Within HSE06, Pd8GaGe2 (Immm, #71) (remark: doubtful: it includes the strain energy of another functional's geometry) is found to have an enthalpy of formation of -0.64 eV/atom.

Fe5NiAl6 (Cmmm, #65) was studied in MS-PBEl (remark: doubtful: it includes the strain energy of another functional's geometry), where its enthalpy of formation equals -0.38 eV/atom.

Within LDA, Ag2SnTe3 (Cmc2_1, #36) (remark: doubtful: it includes the strain energy of another functional's geometry) is found to have an enthalpy of formation of 0.05 eV/atom.

NbNiSn (F-43m, #216) was studied in HSE06 (remark: doubtful: it includes the strain energy of another functional's geometry), where its enthalpy of formation equals -0.20 eV/atom.

Sc2In3 (P4/m, #83) was studied in r2SCAN, where its enthalpy of formation equals -0.50 eV/atom.

Au3Zn2Cu6 (C2/m, #12) was studied in BLYP (remark: doubtful: it includes the strain energy of another functional's geometry), where its enthalpy of formation equals -0.03 eV/atom.

Within r2SCAN, Rb3TcO4 (I-42m, #121) is found to have an enthalpy of formation of -1.73 eV/atom.

Within r2SCAN, Al4Se3STe2 (Cm, #8) is found to have an enthalpy of formation of -0.92 eV/atom.

MgCu3S2Te2 (C2) was studied in HSE06 (remark: doubtful: it includes the strain energy of another functional's geometry), where its enthalpy of formation equals -0.38 eV/atom.

Within PBEsol, VFe2Sn2Pb (Cmmm, #65) is found to have an enthalpy of formation of 0.08 eV/atom.

Within LDA, ScBi2Se2S2Cl (Cm, #8) (remark: doubtful: it includes the strain energy of another functional's geometry) is found to have an enthalpy of formation of -1.09 eV/atom.

Within HSE06, SrVSbO6 (Cm, #8) (remark: doubtful: it includes the strain energy of another functional's geometry) is found to have an enthalpy of formation of -2.22 eV/atom.

Ti2MoAl3 (Cmmm) was studied in r2SCAN, where its enthalpy of formation equals -0.39 eV/atom.

Ni2Cu7 (P-62m) was studied in optB88-vdW (remark: doubtful: it includes the strain energy of another functional's geometry), where its enthalpy of formation equals 0.07 eV/atom.

K5HBr4 (I4/mmm) was studied in BEEF-vdW (remark: doubtful: it includes the strain energy of another functional's geometry), where its enthalpy of formation equals -1.59 eV/atom.

Within PET-MAD-S 1.6 (machine-learned potential), Nb5Al (Cmmm, #65) is found to have an enthalpy of formation of -0.13 eV/atom.

Within MACE-MPA-0 (machine-learned potential), In2Ti2O7 (C2/m, #12) is found to have an enthalpy of formation of -2.53 eV/atom.

Ag4Au4Sn (Imm2, #44) was studied in MS-B86bl, where its enthalpy of formation equals -0.07 eV/atom.

Within LAK, MgPb2Sn2Se5 (Imm2, #44) (remark: doubtful: it includes the strain energy of another functional's geometry) is found to have an enthalpy of formation of -0.62 eV/atom.

Within r²SCAN+rVV10, YNbSn (P4/nmm, #129) is found to have an enthalpy of formation of -0.56 eV/atom.

Mg2CdZnTe4 (R3m, #160) was studied in mBEEF (remark: doubtful: it includes the strain energy of another functional's geometry), where its enthalpy of formation equals -0.77 eV/atom.

Within AM05, Ni3Ag6Sb2 (C2/m, #12) (remark: doubtful: it includes the strain energy of another functional's geometry) is found to have an enthalpy of formation of 0.11 eV/atom.

NbRu3Ge2 (P4/mmm, #123) was studied in r2SCAN, where its enthalpy of formation equals -0.26 eV/atom.

Within PET-MAD-S 1.6 (machine-learned potential), ScZrCu4Ga2 (P-6m2, #187) is found to have an enthalpy of formation of -0.41 eV/atom.

Within PET-MAD-S 1.6 (machine-learned potential), Ta12SnAu3 (Fm-3) is found to have an enthalpy of formation of -0.04 eV/atom.

Within PBEsol, In2GaAl2Sb5 (I-4m2) is found to have an enthalpy of formation of -0.08 eV/atom.

PdGeSe3 (C2/m, #12) was studied in rev-vdW-DF2, where its enthalpy of formation equals -0.27 eV/atom.

Within r2SCAN, La3Ni2N3P2 (I4/mmm, #139) is found to have an enthalpy of formation of -1.36 eV/atom.

ordered CdS0.8Se0.2 (R-3m, #166) was studied in PBEsol, where its enthalpy of formation equals -0.54 eV/atom.

A sheet of Hf2VS6 (R-3, #148) (1-layer-thick film) was studied in HSE06+D3(BJ) (remark: doubtful: it includes the strain energy of another functional's geometry), where its enthalpy of formation equals -1.44 eV/atom.

Ni2HfGe2 (P4/nmm, #129) was studied in SevenNet-0 (machine-learned potential), where its enthalpy of formation equals -0.53 eV/atom.

Within r2SCAN, BeP2 (C2/c) is found to have an enthalpy of formation of -0.40 eV/atom.